Computed values

| crystal | symmetry | case | theory | remark | result |
|---|---|---|---|---|---|
| NiFeSi₂ (001) | P2₁ | nonmagnetic calculation | r²SCAN | - | surface formation energy 2.1 J/m² |
| La₂CI | P6₃/mmc | - | r²SCAN | - | calculated band-gap energy 0.0 eV |
| Te₃O₈ | C2 | - | r2SCAN+rVV10 | without LO-TO splitting | maximum zone-center phonon frequency (no LO-TO splitting) 820 cm-1 |
| HgCaBr₄ | C2/m | - | r2SCAN+rVV10, averaged at 300 K | - | direction-averaged hole mass 2.03 m_0 |
| VCu₂KS₄ | Ama2 | - | r²SCAN | - | enthalpy of formation -1.0 eV per atom |
| BiLaTe₂ | R-3m | - | r2SCAN+rVV10 | - | V/N 38 Å³ per atom |
| Li2MgIn3 | Pmma | wavelength: 190, thickness: 10 | r²SCAN | - | minimum principal-axis plasma energy ħω_p,min 4.52 eV; R(190 nm) 77 %; plasmonic figure of merit −ε′/ε″ at 190 nm 3.28; color coordinate L* 91; a* 1; CIELAB b* 0.00 |
| BiThSe | P4/nmm | - | r2SCAN+rVV10 | - | V/N 28 Å³ per atom |
| ScY₃CaSi₃ | P-31m | - | PBEsol | - | minimum plasma energy ħω_p over all directions 1.20 eV; largest principal plasma frequency 1.29 eV; square root of the Fermi-surface average of v_F² 1.45 10⁵ m/s; ρλ figure of merit 48.9 10⁻¹⁶ Ω m²; product of bulk resistivity and mean free path along the most favourable axis 48.3 10⁻¹⁶ Ω m²; ρ0λ along the worst transport axis 50.0 10⁻¹⁶ Ω m² |
| In₂CaP₂ | P6₃/mmc | - | r2SCAN+rVV10 | - | electron effective mass 0.30 m_0 |
| K2Mo3O10 | C2/c | - | r2SCAN+rVV10 | - | magnetic moment 0.0 μ_B/atom |
| Ti2O3(C2O4) | P-1 | - | r2SCAN+D4 | - | minimum optical vibrational frequency 131 cm-1; ω_max(Γ) with LO–TO splitting 1687 cm-1; total bandwidth of hyperbolic dispersion 856 cm-1; lowest polar phonon frequency 131 cm-1 |